Computed values

r2SCAN predicts that LuS2 in P21/c has a V/N of 19 Å^3/atom.
r2SCAN gives NiPd2Zn in P4/mmm, no. 123 a V/N of 13 Å^3/atom.
r2SCAN predicts that TiFeCo2Al2 in P3m1, no. 156 has a V/N of 12 Å^3/atom.
r2SCAN predicts that PbPdO4 in P2/m, no. 10 has a V/N of 12 Å^3/atom.